First-principles data

We ran HISS on a complex of titanium on the hafnium site and an oxygen vacancy (TiHf–VO) in monoclinic HfO2 in No. 14 (on O bonded to 3 Hf at 2.08 Å on average, magnetization 2 μB per cell at charge 0 and 1 μB per cell at charge -1, not the lowest-energy form at charge -1) (remark: such values missed their lab check) and found that its photon energy of vertical emission on electron capture at charge 0, if radiative is 0.46 eV and its Franck-Condon photoionization energy for electron release from charge -1 is 2.50 eV. We ran r2SCAN on a Ga atom (bonded to 4 O; 3.06 Å from the defect) at interstitial H (charge -1; as a hydroxyl; nearest metals Zn at 2.3 Å, Ga at 2.4 Å, Zn at 2.9 Å, Ga at 2.9 Å and Ga at 3.1 Å) in amorphous Ga-Zn oxide (Ga:Zn = 2:1) (remark: such values missed their lab check; a learned potential made the glass; metals trap two of the electrons; includes a lasting rearrangement of the glass) and found that its quadrupole interaction constant C_Q of the ⁷¹Ga nucleus is 19.7 MHz and its ηQ is 0.47. We ran ωB97M-V/SMD//B3LYP-D4 on the aqueous oxidation of the Cd-Te bond of Cd(OH)(H2O)2-TeH (a cluster model of CdTe) by H2O2 (3 further explicit waters, etchant at 1 mol/L, multistep oxidation) (remark: this method missed its lab check; a structure keeps a stray imaginary mode; includes the metal's uptake of water; the metal may hold too few waters) and found that its electronic energy of the seventh transition state relative to the separated reactants (Cd-O forms and Cd-Te breaks) is -220.0 kJ/mol and its electronic energy of the exit-channel complex relative to the separated-reactant asymptote is -240.4 kJ/mol. When an O atom (bonded to 5 In; 2.93 Å from the defect) at an O vacancy with one H 2.1 Å away (charge -1; as H on metal; the missing O was bonded to 3 In; the metals nearest to the vacant site are In at 1.6 Å, In at 1.8 Å, In at 2.1 Å, In at 3.6 Å and In at 3.8 Å) in amorphous-phase In2O3 is calculated with LAK on r²SCAN geometries (remark: such values missed their lab check; a learned potential made the glass; it may ionize in a larger cell; metals trap two of the electrons, and in HSE06 such forms are almost never as stable as charge +1), the ¹⁷O C_Q is 1.35 MHz.